Calculated properties

* MgZnO$_{2}$ in P3m1, No. 156, +1% biaxial strain parallel to (0001): PET-OMAD-S (machine-learned potential) average volume per atom 12 Å³/atom
* Hf$_{3}$S$_{4}$Se$_{2}$ in P3m1, No. 156: B3LYP (remark: doubtful: it includes the strain energy of another functional's geometry) energy per atom referenced to the P$\bar{3}$m1-ordered phase with 33% unlike pairs 0.092 meV/atom